First-principles data

Q: What does r2SCAN ΔSCF on r2SCAN+rVV10 geometries give for a surface Co atom (bonded to H and 9 Co; level with the adsorbate-free surface's top heavy atom; one of 2 alike) beside reacted SiH3Cl (split into ClH2Si (on Co) and H (on Co)) on clean Co(0001) surface (coverage 1.19 per nm²) (remark: its lab check passed, but had no case like this; other products may be lower; about the mean of a spin-split line)?
A: The ΔBE(Co 2p3/2) vs. the substrate peak is -0.03 eV, the ΔBE_initial(Co 2p3/2) vs. substrate peak is -0.05 eV and the final-state component of the Co 2p3/2 CLS (referenced to the substrate line) is 0.02 eV.